Crystal  Symmetry  System  Method  Remark  Result
KCuSe  P6<sub>3</sub>/mmc  -  DFT (LDA)  -  calculated E<sub>LUMO</sub> − E<sub>HOMO</sub> 0.137 eV
Ga<sub>7</sub>P<sub>5</sub>Sb<sub>2</sub>  Cm  Zn substitutional on Ga (Zn<sub>Ga</sub>) (site 3 of 7), 1 in 21  DFT-r2SCAN  doubtful  total magnetic moment per cell 0.250 μB; maximum local spin moment 0.034 μB